Computed values

Cs₂TiSe₃ (space group Cmcm, #63), +1% biaxial strain in the (010) plane by r2SCAN (remark: without LO-TO splitting) => top optical phonon 355 cm-1